Simulation summary

NiBeP in Pnma, No. 62 was studied in DFT (r2SCAN), where its formation energy from the elements equals -0.16 eV/atom. Within r²SCAN+rVV10, the (0001) surface plane of AcO in P-3m1, No. 164 is found to have a γ_surf of 0.77 J m⁻². Within DFT (r2SCAN), Tl2OsO6 in P42/mnm is found to have a formation energy from the elements of -0.88 eV/atom. IrPt2Al2 in I4/mmm, No. 139 was studied in DFT (r2SCAN), where its cell volume per atom equals 14.2 Å³/atom. Within r²SCAN+rVV10, In2SbTe in R3m is found to have a formation energy from the elements of -0.25 eV/atom. Within DFT (r2SCAN), Fe2Co3 in I4/mmm, No. 139 is found to have a site magnetic moment (max.) of 3.03 μ_B, a μ_0M_s of 2.34 T, a magnitude of the spin polarization at the Fermi level of 38 % and an energy by which FM order is favored over the best competing order of 137 meV per magnetic atom. Hf2TaO5N in P2_1/c, No. 14 was studied in hybrid DFT (HSE06), where its cell volume per atom equals 11.2 Å³/atom. CsSc4Ir12Zn2Sn2 in I4/mmm was studied in DFT (r2SCAN), where its net magnetization equals 0.00 μB per atom. BaSr2Ti2O7 in I4/mmm, No. 139 was studied in DFT (r2SCAN), where its formation energy from the elements equals -3.38 eV/atom. Within r²SCAN+U, Ca8Ni15AlO24(O2)8 in Pm, No. 6 is found to have a cell volume per atom of 12.8 Å³/atom. AcCuAs2 in Imm2, No. 44 was studied in r²SCAN+rVV10, where its net magnetization equals 0.00 μB per atom. YB in Cmcm, No. 63 was studied in DFT (r2SCAN), where its ρ equals 4.48 g/cm^3, its cohesive energy of the solid equals 5.61 eV/atom and its density of states at the Fermi level equals 0.604 per eV per atom. Within DFT (r2SCAN), Cr3Pt2N2 in P-3m1, No. 164 is found to have a ρ of 12.01 g/cm^3, a signed distance to the hull of all other phases (positive above) of 154 meV per atom, a cohesive energy of the solid of 5.00 eV/atom and a density of states at the Fermi level of 0.48 per eV per atom. Within r²SCAN+rVV10, Ti2WO7 in P2_1/m, No. 11 is found to have a cell volume per atom of 12.2 Å³/atom. LiZr3Pd2N in Fd-3m was studied in DFT-PBEsol, where its net magnetization equals 0.00 μB per atom. BaMg2AlSb3 in C2/m was studied in r²SCAN+rVV10, where its net magnetization equals 0.00 μB per atom.